First-principles data

HSE06 hybrid DFT run on K2ReN3 (potassium rhenium nitride) (space group Cmcm, no. 63) finished: theoretical bandgap = 1.42 eV